hydroxylated monoclinic HfO2(-111), with 2.3 terminal OH and 2.3 bridging OH per nm², inhibitor layer of (dimethylamino)trimethylsilane (bound by SiMe3(NMe2) + H* → SiC3H9* + C2H7N), 1.31 nm² cell by r²SCAN+rVV10 (remark: this method missed its lab check on layers' densities and losses) → saturated surface coverage, with filling stopped when sites run out or the energy gain per further molecule is more than 0.5 eV below that of the first 3.1 molecules per nm²
clean TiN (100) facet, inhibitor layer of benzoic acid (bound by PhCOOH → C7H5O2* + ½ H2), supercell area of 1.78 nm² by RPBE//r²SCAN+rVV10 (remark: r2SCAN+rVV10 missed its lab check on layers' densities and losses; its electronic state is in doubt) → saturated surface coverage, with filling stopped when sites run out or the energy gain per further molecule is more than 1.8 eV below that of the first 4.5 molecules per nm²